First-principles data

Compound & Symmetry & Functional & Remark & Formation energy [eV/atom] \\
\hline
PdCuPSeS & Cmc21 & r²SCAN & - & -0.4 \\
SnZnSSe & R3m & PET-MAD-S 1.6 (machine-learned potential) & - & -0.5 \\
Zr2MoC2 & P-6m2 & rSCAN & doubtful: it includes the strain energy of another functional's geometry & -0.6 \\
Zr3Ni2Cu & Cmmm & r²SCAN & - & -0.3 \\